First-principles data

crystal  symmetry  functional  density of states within about 0.2 eV of the Fermi energy [states/eV per atom]
PtCo2Al6  Immm  r2SCAN meta-GGA  0.574